Computed values

We ran HISS on a Si dangling bond (backed by three O) with added S near the interface of SiO2 on Si0.75Ge0.25(001) strained to Si (3.6 Å into the amorphous SiO2 from interface 2) (remark: one site in one model; the site was built around H, so may be tight; a lower structure may be missing; not checked against measurements) and found that its passivation reaction energy (negative if exothermic) exchanging atoms with orthorhombic S8 (Fermi level at mid-gap of Si0.75Ge0.25) is -1.36 eV and its passivation reaction energy (negative if exothermic) from H2S, releasing H2 (Fermi level at mid-gap of Si0.75Ge0.25) is -0.86 eV.